Calculated properties

HSE06 run on orthorhombic perovskite yttrium orthoscandate finished: calculated direct gap Eg^dir = 6.33 eV, calculated energy gap including spin-orbit interaction = 6.33 eV; vs experimental value: YScO3 (amorphous): band gap 6.0 eV (film)
HSE06 run on orthorhombic Cs2LiNbO4 in Cmc21 finished: calculated direct gap Eg^dir = 5.83 eV, calculated energy gap including spin-orbit interaction = 5.81 eV
HSE06 run on AlSiTe in R-3m finished: calculated direct gap Eg^dir = 1.93 eV, calculated energy gap including spin-orbit interaction = 1.44 eV
HSE06 run on orthorhombic Sb2Se3 in Pnma finished: calculated direct gap Eg^dir = 1.44 eV, calculated energy gap including spin-orbit interaction = 1.31 eV; vs experimental value: smallest direct gap 1.22 eV, band gap 1.2 eV (orthorhombic)
HSE06 run on tetragonal CdBe4Te5 in I-4m2 finished: calculated direct gap Eg^dir = 2.48 eV, calculated energy gap including spin-orbit interaction = 2.20 eV
HSE06 run on HgInAlSe4 in I-4 finished: calculated direct gap Eg^dir = 1.86 eV
HSE06 run on cubic Ba4TiP4 in P-43n finished: calculated direct gap Eg^dir = 1.68 eV, calculated energy gap including spin-orbit interaction = 1.66 eV
r2SCANh run on monoclinic BiScSe3 in P21/m finished: calculated direct gap Eg^dir = 1.93 eV, calculated energy gap including spin-orbit interaction = 1.03 eV, mass density = 5.81 g/cm^3, decomposition energy ΔEd (compound minus competing phases) = 26 meV atom⁻¹
HSE06 run on trigonal Mg4CdTe5 in P3m1 finished: calculated direct gap Eg^dir = 2.49 eV, calculated energy gap including spin-orbit interaction = 2.20 eV
HSE06 run on CdI2-type vanadium(II) iodide finished: calculated direct gap Eg^dir = 3.77 eV
HSE06 run on tetragonal MgIn2GeN4 in I-42m finished: calculated direct gap Eg^dir = 1.94 eV
HSE06 run on YSeF in P21/m finished: calculated direct gap Eg^dir = 3.03 eV
HSE06 run on monoclinic OsSbSe in P21/c finished: calculated direct gap Eg^dir = 1.93 eV
HSE06 run on Mg2C3 in C2/m finished: calculated direct gap Eg^dir = 3.10 eV
HSE06 run on β-SnS in Cmcm finished: calculated direct gap Eg^dir = 1.11 eV; vs experimental value: SnS (orthorhombic, Pnma): smallest direct gap 1.3 eV (approximate)
HSE06+D3 run on rhombohedral BiSb3Se6 in R3m finished: calculated direct gap Eg^dir = 0.19 eV, mass density = 6.70 g/cm^3, decomposition energy ΔEd (compound minus competing phases) = 19 meV atom⁻¹
HSE06 run on A-site-ordered spinel LiInCr4S8 finished: calculated direct gap Eg^dir = 1.84 eV
HSE06 run on monoclinic GaAl2Sb3 in Cc finished: calculated direct gap Eg^dir = 1.56 eV
HSE06 run on cubic RhSbS in P213 finished: calculated direct gap Eg^dir = 1.84 eV, mass density = 7.78 g/cm^3, decomposition energy ΔEd (compound minus competing phases) = -134 meV atom⁻¹; vs experimental value: density 7.79 g/cm³ (pyrite type, 298 K, ordered, X-ray density)
HSE06 run on orthorhombic BaY2ZnO5 in Pnma finished: calculated direct gap Eg^dir = 4.71 eV
HSE06 run on tetragonal Cu2InBSe4 in I-4 finished: calculated direct gap Eg^dir = 1.71 eV
HSE06 run on KNaO in P4/nmm finished: calculated direct gap Eg^dir = 3.94 eV
HSE06 run on tetragonal Ca2AlO3Br in P4/nmm finished: calculated direct gap Eg^dir = 6.24 eV
HSE06 run on monoclinic BiScO4 in P2/c finished: calculated direct gap Eg^dir = 2.61 eV, calculated energy gap including spin-orbit interaction = 2.63 eV
HSE06+D3 run on orthorhombic SrYScTe4 in Pnma finished: calculated direct gap Eg^dir = 1.05 eV, calculated energy gap including spin-orbit interaction = 0.85 eV, mass density = 5.65 g/cm^3, decomposition energy ΔEd (compound minus competing phases) = 6 meV atom⁻¹
HSE06 run on SrGeSe2 in P21/c finished: calculated direct gap Eg^dir = 2.04 eV, calculated energy gap including spin-orbit interaction = 2.00 eV, mass density = 4.55 g/cm^3, decomposition energy ΔEd (compound minus competing phases) = 38 meV atom⁻¹
HSEsol run on rhombohedral MgHgTe2 in R3m finished: calculated direct gap Eg^dir = 0.98 eV, mass density = 5.95 g/cm^3, decomposition energy ΔEd (compound minus competing phases) = 9 meV atom⁻¹
HSE06 run on rhombohedral ZnSbO3 in R3 finished: calculated direct gap Eg^dir = 2.98 eV
HSE06 run on Cs2ZnSnTe4 in I-42m finished: calculated direct gap Eg^dir = 2.17 eV, calculated energy gap including spin-orbit interaction = 1.42 eV, mass density = 5.03 g/cm^3, decomposition energy ΔEd (compound minus competing phases) = 23 meV atom⁻¹
HSE06 run on orthorhombic BaZn2P2 in Pnma finished: calculated direct gap Eg^dir = 0.94 eV, calculated energy gap including spin-orbit interaction = 0.93 eV
r2SCAN+U run on Li5Fe7O12 in C2 finished: calculated direct gap Eg^dir = 1.14 eV
HSE06 run on monoclinic Ca2Ir3O8 in C2/m finished: calculated direct gap Eg^dir = 1.51 eV